Calculated properties

crystal, symmetry, system, functional, N(E) within ~0.4 eV of EF [states/eV per atom]
lanthanum iridium nickel germanide (La2Ir4NiGe3), "P-4m2, no. 115", "Pt substitutional on Ir (site 2 of 3), 1 in every 12 substituted", r2SCAN+SOC, 0.625
BiPS, Pnma, -, HSE06, 0.058
RuNiCu2Al4 intermetallic, "Amm2, no. 38", -, PBEsol, 0.318
full-Heusler ScPd2Pb, -, -, HSE06, 0.365